monoclinic IrFeCaC2 [Cm, No. 8] | r2SCAN meta-GGA (remark: metallic, and in good metals electrons carry most of the heat) | bulk over shear modulus: 2.49 | longitudinal sound speed: 4.56 km/s | transverse sound speed: 2.33 km/s | mean sound speed: 2.61 km/s | Debye temperature: 327 K | minimum lattice thermal conductivity: 0.91 W/(m K)
Rb3NbF8 [P63mc] | r2SCAN meta-GGA | r2SCAN gap without the coupling: 3.57 eV
monoclinic C8H14ClN3O4S [P2_1, No. 4] | r²SCAN+rVV10 | hole mass (along a): 2.5 m_e
BaZn3Sb3 [R-3] | r²SCAN+rVV10 | colour CIELAB (L*): 66 | colour CIELAB (a*): -4 | colour CIELAB (b*): -3 | colour CIELAB (C*): 5
monoclinic ZnPd2Mg8 [Cm, No. 8] | r2SCAN meta-GGA | unscreened plasma energy of free electrons: 5.80 eV | least unscreened plasma energy over polarisations: 5.06 eV | lowest plasmon: 11.32 eV | plasmonic quality −ε1/ε2 at 633 nm: 1.0 | sunlight absorbed by an opaque piece: 21 % | daylight through a 10 nm film: 24 %
monoclinic Mo4Bi2BaO16 [C2/c, No. 15] | r2SCAN meta-GGA | elastic constant (C46): 1.9 GPa
delafossite-type NbCuN2 | r²SCAN with spin–orbit coupling | valence spin splitting: 0.00 meV | valence spin splitting coefficient α: 0.00 eV Å | conduction spin splitting: 0.00 meV | conduction spin splitting coefficient α: 0.00 eV Å
orthorhombic BeCsAsO4 [Pna2_1, No. 33] | r2SCAN meta-GGA | quadrupole coupling size (Be): 0.104 MHz | highest NQR line (Be): 0.059 MHz | field gradient Vzz (As): 1.20 ×10²¹ V/m² | field gradient's asymmetry (As): 0.24 | quadrupole coupling size (As): 8.99 MHz | highest NQR line (As): 4.54 MHz
NaTlCu2F8 [I422] | r2SCAN meta-GGA | formation energy: -2.1 eV/atom
triclinic La2SiO7C [P-1, No. 2] | r2SCAN meta-GGA | field gradient Vzz (Si): 1.58 ×10²¹ V/m² | field gradient's asymmetry (Si): 0.87 | field gradient Vzz (C): 3.05 ×10²¹ V/m² | field gradient's asymmetry (C): 0.10
orthorhombic Pd6Ti5Sc [Immm, No. 71] | r2SCAN meta-GGA | largest spin moment within a sphere: 0.77 μB
C4H7ON [P-1] | r²SCAN+rVV10 | electron density of states mass: 8.2 m_e | effective density of conduction states at 300 K: 5.9e+20 per cm³ | distance to the next conduction band: 0.30 eV | hole mass: 7.5 m_e | hole density of states mass: 9.1 m_e | effective density of valence states at 300 K: 6.9e+20 per cm³
monoclinic C4H16Cl4N2O2Pd [P2_1/c, No. 14] | r²SCAN+rVV10 | electron mass (at 6° from the normal to the ab plane): 23 m_e
triclinic C5H4LiNO3S [P-1, No. 2] | r²SCAN+rVV10 | gap slope with pressure: -44.5 meV/GPa | computed gap slope with log volume: 0.84 eV | computed least direct gap slope with log volume: 0.97 eV | hydrostatic bulk modulus: 18.9 GPa
Ge2SeS [P21/m] | r²SCAN+rVV10 | mean Bader basin volume (Ge): 19.1 Å³ | mean Bader basin volume (Se): 26.9 Å³ | mean Bader basin volume (S): 24.4 Å³
monoclinic Sr6As2PI3 [C2/m, No. 12] | r²SCAN+rVV10 | field gradient Vzz (As): 3.61 ×10²¹ V/m² | field gradient's asymmetry (As): 0.00 | quadrupole coupling size (As): 27.2 MHz | highest NQR line (As): 13.6 MHz | field gradient Vzz (P): 1.52 ×10²¹ V/m² | field gradient's asymmetry (P): 0.01